{"compound": "Bi3N3O4Ta2", "space_group": "I-4m2, tetragonal", "method": "PBE", "remark": "doubtful: it includes the strain energy of another functional's geometry", "formation enthalpy [eV/atom]": -1.0}
{"compound": "Cu2GaInO4", "space_group": "C2/m, monoclinic", "method": "MACE-MPA-0 (machine-learned potential)", "VRH shear modulus G [GPa]": 44.06, "Hill-averaged Young's modulus [GPa]": 118.4, "Poisson's ratio (Voigt–Reuss–Hill average)": 0.344, "polycrystalline longitudinal sound velocity [km s⁻¹]": 5.533, "v_t (polycrystal) [km s⁻¹]": 2.701, "Debye temperature from elastic constants [K]": 385.1}
{"compound": "InNbV2", "space_group": "Ama2, orthorhombic", "system": "+1.5% (001) biaxial strain", "method": "PBE", "density of electronic states g(E) within roughly 0.2 eV on either side of the Fermi level [states/eV per atom]": 1.442, "E_strained − E_unstrained [meV atom⁻¹]": 4.822, "average in-plane stress (σ_xx + σ_yy)/2 (tensile > 0) [GPa]": 2.725}
{"compound": "titanium monoboride", "space_group": "Pnma, orthorhombic", "system": "-1% (001) biaxial strain", "method": "PBEsol", "density of electronic states g(E) within roughly 0.2 eV on either side of the Fermi level [states/eV per atom]": 0.494, "E_strained − E_unstrained [meV atom⁻¹]": 4.408, "average in-plane stress (σ_xx + σ_yy)/2 (tensile > 0) [GPa]": -5.748}